ScF3 (100) facet at its site of sixfold coordination, top Sc atom (originally bonded to 6 F) carrying 1 acac (the surface has 1 F fewer), 1.62 nm² cell by r²SCAN+rVV10 => Bader partial charge on the scandium atom 2.26 e, total ligand charge from Bader analysis -0.61 e, distance the Sc atom is displaced outwards -0.16 angstrom, shortest scandium–surface bond length 2.00 angstrom, number of surface bonds retained by the Sc atom 5
dehydrated a-SiO2 surface carrying free OH groups (1.4 per nm²) alongside strained, exposed Si atoms, C atom (in C5H7O2; bonded to O and 2 C; one of 2 alike) of reacted acetylacetone (enol) (split into C5H7O2 (on Si) and H (on O)), coverage 0.69 per nm² by r²SCAN on r²SCAN+rVV10 geometries (remark: one small patch, and a learned potential made the glass; the surface is metastable, as it has a lower form; other products may be lower; less sure, as electrons probably drifted into a level that the hole pulls down) => Bader charge on core-ionised C, counting the hole's positive charge -0.34 e, Bader electrons gained by the adsorbate upon core-hole creation (overestimates the charge transfer) 0.18
carbon–silicon neutral-atom pair in isolation, lowest electronic state found, head-on collision, by centre-of-mass energy by scalar-relativistic Hartree-Fock (remark: not checked against measurements) => r_min at 1000 eV 0.2893 angstrom, r_min at 3000 eV 0.1605 angstrom
free-standing TiO2(001) thin film (rutile, P42/mnm, 10 cation layers), 2×2 cell, with 2 NH3 taken up on each face per 84 Å² cell by PBEsol on r²SCAN+rVV10 geometries (remark: not checked against measurements; these methods wrongly put other TiO2 phases below rutile) => energy with respect to bulk rutile (P42/mnm) and gas-phase NH3 at 0 K 225.5 meV per cation
vapor-phase conversion of TiI4 and BCl3 into TiClI3 and BCl2I by exchange of ligands by ωB97M-V//ωB97X-D3(BJ) (remark: not checked against measurements) => ΔHTS (298 K, singlet, step 1 of 2, vs. separated reactants) 38.1 kJ mol⁻¹
amorphous In-Ga-Zn oxide (In:Ga:Zn = 1:3:6), O atom (bonded to 1 In, 1 Ga and 1 Zn; to 1 In, 1 Ga and 2 Zn without the defect; 1.62 Å from the defect) at interstitial H (charge -1; as a hydroxyl; nearest metals Zn at 2.4 Å, Zn at 2.4 Å, Zn at 2.6 Å, Ga at 2.7 Å and Ga at 2.8 Å) by HSE06 on r²SCAN geometries (remark: such values missed their lab check; a learned potential made the glass; metals trap two of the electrons, and in HSE06 such forms are almost never as stable as charge +1; includes a lasting rearrangement of the glass; the sign means little, as η is near 1) => ¹⁷O quadrupolar coupling constant C_Q 4.05 MHz
Ru(PF2)_ads → Ru_ads + PF2_ads on ruthenium (0001) by harmonic transition-state theory on optB88-vdW//rev-vdW-DF2 (remark: the same calculation in rev-vdW-DF2 missed its lab check on barriers; the saddle has no imaginary mode on a rigid slab) => log10 of the forward rate constant in s⁻¹ at 200 °C 7.9, log10 of the forward rate constant in s⁻¹ at 300 °C 8.7, log10 of the forward rate constant in s⁻¹ at 400 °C 9.2, log10 kb (s⁻¹ per site, unit coverages) at 300 °C 7.7
an extra Rh atom in amorphous Ru50Ta50, relaxed from the largest voids, mean over sites by PBEsol on r²SCAN geometries (remark: not checked against measurements; a learned potential made the glass) => solution energy relative to bulk Rh -0.16 eV
Al1 Ir1 in Pm-3m, no. 221, unsupported (100) film with a thickness of 0.45 nm, made, 3 atomic layers, both faces Al-terminated, 300 K, current along [010] by PBEsol on rescaled r²SCAN geometries (remark: not checked against measurements) => ballistic conductance per unit width 6.06 G₀/nm, Sharvin conductance per unit cross section GSh/A 1.05 ×10¹⁵ S/m², Sharvin conductance per unit area relative to the bulk value 3.05, conductivity relative to bulk at the same constant relaxation time 1.96
V2AlC in P63/mmc, H trapped at a vacancy of V, H next to 3 V, one Al atom moved from its own site to a site of V by PBEsol on rescaled r²SCAN geometries (remark: not checked against measurements) => interstitial H–vacancy binding energy without zero-point correction (positive = attractive) 0.75 eV, energy released when the vacancy captures an interstitial H atom (positive if exothermic, with r²SCAN zero-point correction) 0.73 eV
native oxide of Co metal (wurtzite CoO(0001) model, 5.7 bridging OH groups per nm²), inhibitor layer of aniline (bound by aniline + OH* → C6H6N* + H2O), 1.40 nm² cell by r²SCAN+rVV10 (remark: this method missed its lab check on layers' densities and losses) => areal density at saturation (limit: no sites left, or further molecules bound more than 0.5 eV less strongly than the first) 3.6 molecules per nm²
Σ51 (117)[1-10] symmetric tilt grain boundary in fluorite NiSi2 by DFT-PBEsol (remark: not checked against measurements; a lower structure may exist; may depend on the cell's size) => work of separation into two free surfaces 2.67 J/m^2
gaseous O2CH, name: the neutral radical of the formato ligand by ωB97M-V//ωB97X-D3(BJ) (remark: not checked against measurements) => IP_ad (cation rearranges during geometry optimization) 7.45 eV, vertical electron affinity (VEA) 3.21 eV, vertical photodetachment energy of the anion 3.79 eV
amorphous In-Ga-O with In:Ga = 1:1, O atom (bonded to 1 In and 2 Ga; 3.56 Å from the defect) at interstitial H (charge -1; as H on metal; nearest metals Ga at 1.7 Å, In at 2.0 Å, In at 2.7 Å, Ga at 3.0 Å and In at 3.6 Å) by DFT (r2SCAN) (remark: such values missed their lab check; a learned potential made the glass; usually not the lowest form at this charge) => ¹⁷O quadrupolar coupling constant C_Q 5.46 MHz, quadrupole asymmetry parameter η 0.42
reaction Ta(N(CH3)2)5(g) + 2 SiH3CH3(g) → TaSi2(s) + 5 HCN(g) + 9/2 H2(g) + 7 CH4(g) by RPBE//rev-vdW-DF2 (remark: this method missed its lab check, putting depositions too far uphill) => reaction energy without zero-point or thermal corrections 2.57 eV, free energy of reaction, ΔGr, at 200 °C and a partial pressure of 1 bar for each gas -7.62 eV, free energy of reaction, ΔGr, at 300 °C and a partial pressure of 1 bar for each gas -9.47 eV, free energy of reaction, ΔGr, at 400 °C and a partial pressure of 1 bar for each gas -11.32 eV
baddeleyite-type hafnium dioxide, interstitial O, charge 0, at a 3-fold site of O, C1 symmetry, local vibrational mode: the only one, mainly a stretch of O-O by PBEsol at r²SCAN's lattice (remark: its lab check passed, but had no case like this) => harmonic frequency 915 1/cm
atomic N adsorbed on AlN(0001), with NH2 on three in four of the top Al atoms and NH3 on the rest, coverage 1.00 per nm² by r²SCAN+rVV10 (remark: the slab has an unscreened polarization field; at best metastable, as a reacted form is lower in r2SCAN+rVV10) => Bader charge on the adsorbate (net, positive for electron loss) -0.56 e, adsorption-induced vacuum level shift 0.72 eV, absolute value of the Hirshfeld magnetic moment on the adsorbate 0.79 Bohr magnetons
a free-standing (110) film of 8 cation layers cut from polar orthorhombic (Pca21) Hf0.5Zr0.5O2, polar axis c, Hf and Zr in alternate planes, with 1 H2O taken up on each face per 37 Å² cell by r²SCAN on r²SCAN+rVV10 geometries (remark: the same calculation in r2SCAN+rVV10 missed its lab check) => surface energy γ (mean of both faces, relative to the crystal and free H2O at 0 K) 0.8 J/m^2, binding energy per adsorbed H2O relative to the pristine film (negative for favorable binding) -2.139 eV
rock salt Ga0.75Sc0.25N with La on 2.08% of the cation sites, stress-free, one quasi-random Ga35Sc12LaN48 cell by HSE06 on r²SCAN+rVV10 geometries (remark: the same calculation in r2SCAN+rVV10 missed its lab check) => energy relative to the wurtzite phase 548.1 meV per formula unit
gas-phase reaction cyclo[C(CH2CH3)(SiH3)CHCHCHCH] → EtCp + SiH3 by rev-vdW-DF2//PBE0-D3(BJ) (remark: not checked against measurements) => ΔHr(T = 298 K) 262.6 kJ mol⁻¹
Cu1 Ni1 Sb2 in P-3m1, no. 164 by PBEsol + Boltzmann transport with electron-phonon scattering (remark: the same calculation in r2SCAN missed its lab check) => phonon-limited electrical resistivity along a at 295 K 7.38 μΩ cm, ρph along the c axis at 295 K 12.4 μΩ cm, phonon-limited electrical resistivity at 295 K from the direction-averaged conductivity 8.54 μΩ cm, electron mean free path λ at 295 K, from the ρλ product and the phonon-limited resistivity 12.7 nm
bare Pt(111) surface, reaction Ru(tmm)(CO)3 → C7H5O3Ru* + H* (by C-H scission; Ru(tmm)(CO)3 = tricarbonyl(trimethylenemethane)ruthenium) at a full inhibitor layer of ethanol (bound by EtOH → C2H5O* + ½ H2; 4.2 per nm²), less one molecule per cell,, 1.67 nm² cell, gas at 10 Pa by transition-state theory on r²SCAN+rVV10 (remark: not checked against measurements; assumes that the H is carried off; with estimated vibrations) => log10 of the site-normalized net reaction rate in s⁻¹ at 150 °C, with competing channels neglected -5.9, log10 of the site-normalized net reaction rate in s⁻¹ at 250 °C, with competing channels neglected -5.1, log10 of the site-normalized net reaction rate in s⁻¹ at 350 °C, with competing channels neglected -4.6
interstitial F at the (101) twin boundary in C54 TiSi2, 1.24 solute atoms per nm², with a the shortest axis and c the longest by DFT-PBEsol (remark: not checked against measurements) => segregation energy from the same sort of site in bulk TiSi2 (negative if bound) at the most stable site -0.25 eV
dititanium nitride in P4_2/mnm, no. 136, Si substitutional on Ti by PBEsol on r²SCAN geometries (remark: not checked against measurements) => solution energy of Si relative to bulk Si and bulk Ti 3.01 eV
acid dissociation [TaF4(OH)(H2O)] ⇌ [TaF4(OH)2]⁻ + H⁺ in water by ωB97M-V/C-PCM//B3LYP-D4 with no outer waters and a literature proton hydration energy (remark: the same calculation in ωB97M-V/SMD missed its lab check) => negative base-10 logarithm of the acid dissociation constant at 25 °C -5.5
ZnInGaO4 in R3m, S on O's site, ordered model, (1 Ga + 3 Zn)-coordinated O site, neutral by hybrid DFT (HSE06) (remark: its small supercell probably lowers the symmetry) => minimum principal value of the onsite force-constant tensor Φii of the sulfur atom 13.3 eV/Å², on-site force constant of S along the intermediate principal axis 14.7 eV/Å², on-site spring constant k_max of sulfur in the direction of greatest stiffness 14.8 eV/Å²
gaseous AlH(nPr), name: hydrido(propyl)aluminium by ωB97M-V//ωB97X-D3(BJ) => Al(3p) character of the attached electron's orbital at the anion's equilibrium geometry 47 %, Al(3s) character of the attached electron's orbital at the anion's equilibrium geometry 30 %, H(1s) character of the attached electron's orbital at the anion's equilibrium geometry 8 %, C(2p) character of the attached electron's orbital at the anion's equilibrium geometry 8 %, fraction of the excess-electron orbital not spanned by the occupied free-atom shells at the anion equilibrium geometry 5 %, r_rms of the extra electron's orbital in the relaxed anion 2.1 angstrom
a-In–Ga–Zn–O with cation ratio In:Ga:Zn = 5:1:6, O atom (bonded to 1 In, 2 Ga and 1 Zn; to 2 Ga and 1 Zn without the defect; 3.98 Å from the defect) at an O vacancy holding two H (charge +2; as one H on metal and a hydroxyl; the missing O was bonded to 3 In; nearest metals In at 2.0 Å, In at 2.3 Å, In at 2.6 Å, In at 2.9 Å and In at 3.3 Å) by HSE06 on r²SCAN geometries (remark: such values missed their lab check; a learned potential made the glass) => ¹⁷O quadrupolar coupling constant C_Q 4.56 MHz
cation-codoped polar orthorhombic Hf0.5Zr0.5O2 containing Lu (12.5% of cation sites) and Nb (12.5% of cation sites), stress-free, one quasi-random Hf12Zr12Lu4Nb4O64 cell, uniform polarization reversal with oxygen crossing the cation planes, through Pbcm by r²SCAN+rVV10 => volume per cation at the transition state 32.85 Å^3, calculated electronic band gap (at the transition state) 3.4 eV
krypton–indium neutral-atom pair in isolation, lowest electronic state found, spin-unrestricted by scalar-relativistic LDA (remark: unlike r2SCAN's) => Nα − Nβ at R = 0.6 Å 1
gas-phase dissociation HfCl3(NHMe) → HfCl3 + NHMe by ωB97M-V//ωB97X-D3(BJ) (remark: not checked against measurements) => bond dissociation energy at 0 K 4.42 eV
a-In–Ga–Zn–O with cation ratio In:Ga:Zn = 1:1:4, O atom (bonded to 1 In and 3 Zn; 3.97 Å from the defect) at an O vacancy holding one H (charge -1; as H on metal; the missing O was bonded to 1 In, 1 Ga and 2 Zn; nearest metals Zn at 1.6 Å, In at 1.6 Å, Zn at 2.1 Å, Zn at 2.4 Å and Ga at 2.9 Å) by HSE06 on r²SCAN geometries (remark: such values missed their lab check; a learned potential made the glass; it may ionize in a larger cell; metals trap two of the electrons, and in HSE06 such forms are almost never as stable as charge +1) => ¹⁷O quadrupolar coupling constant C_Q 1.95 MHz